First-principles data

compound  symmetry  case  method  calculated bandgap [eV]
Ba2Ir3O8  C2/m  (110) surface, 11.1 Å film  SG4  0.00
tetragonal Ni2YbP2  I4/mmm, #139  (100) slab, 7.7 Å film  HSE06  0.00